Computed values

Calculations on PbGe$_3$ in I$\bar{4}$2d, no. 122 with PET-OMAD-S (machine-learned potential) yield a c$_{44}$ of 29.67 GPa, a Poisson's ratio ν$_H$ in the Hill approximation of 0.294, a polycrystalline longitudinal sound velocity of 3.491 km s⁻¹, a polycrystalline transverse sound velocity of 1.885 km s⁻¹ and an elastic Debye temperature θ$_D$ of 209.0 K.